DFT results

| Crystal | Space group | Case | Functional | Surface energy [J m-2] |
|---|---|---|---|---|
| Lu2ZnSe4 | Fd-3m, cubic | (111)-oriented surface | r2SCAN | 0.67 |